Simulation summary

transition-state theory on r2SCAN+rVV10 (no better than guessing on published processes) predicts that the initial uptake of Si2Cl6 after the inhibitor (dimethylamino)trimethylsilane (100 Pa; a layer with a one-molecule gap in each cell wherever it stays) on adsorbate-free W(110) against non-crystalline Si₃N₄ with 4.3 NH₂ and 4.3 NH per square nanometre (precursor partial pressure 10 Pa) (remark: this method missed its lab check on sticking probabilities; first steps on ideal surfaces, not a film's selectivity; one patch of a glass that a learned potential made; the slab has a lower form; this approach missed its lab check on selectivity; uptake on W(110) may be too high) has a log10[uptake rate on W(110) / uptake rate on Si₃N₄] at 250 °C of 1.7, a log10[uptake rate on W(110) / uptake rate on Si₃N₄] at 400 °C of 2.7 and a log10[uptake rate on W(110) / uptake rate on Si₃N₄] at 550 °C of 3.4.